{"formula": "SiC", "sg": "No. 186", "case": "Cr dopant on the Si sublattice at the C core of the 90° Shockley partial on the basal plane, 4H polytype, Burgers vector 1/3⟨1-100⟩, line along ⟨11-20⟩, glide plane (0001), core structure: glide set, with the single-period reconstruction, one defect per 12.3 Å of line", "xc": "r²SCAN", "remark": "not checked against measurements", "transition level above the bulk valence band (0/-1, in the bulk) [eV]": 2.19}
{"formula": "GaP", "sg": "No. 216", "case": "lithium interstitial at the P-core 30-degree Shockley partial, Burgers vector 1/6⟨112⟩, line along ⟨110⟩, glide plane (111), core structure: glide set, with its core atoms paired along the line, one defect per 15.4 Å of line", "xc": "HSE06 on r2SCAN geometries", "remark": "not checked against measurements; includes the potential of a charged line, which depends on the cell", "transition level above the bulk valence band (+1/-1, at the core) [eV]": 0.75}
{"formula": "Si", "sg": "No. 227", "case": "Cl interstitial at the 90° Shockley partial dislocation, Burgers vector 1/6⟨112⟩, line along ⟨110⟩, glide plane (111), core structure: glide set, with the single-period reconstruction, one defect per 15.4 Å of line", "xc": "r²SCAN", "remark": "not checked against measurements", "transition level above the bulk valence band (+1/-1, at the core) [eV]": 0.54, "transition level above the bulk valence band (+1/0, in the bulk) [eV]": 0.74}
{"formula": "GaAs", "sg": "No. 216", "case": "Cr_Ga at the Ga core of the perfect 60° dislocation, Burgers vector 1/2⟨110⟩, line along ⟨110⟩, glide plane (111), core structure: glide set, with a 5/7 ring and a single period, one defect per 16.0 Å of line", "xc": "HSE06 on r2SCAN geometries", "remark": "not checked against measurements; includes the potential of a charged line, which depends on the cell", "transition level above the bulk valence band (0/-1, at the core) [eV]": 0.41}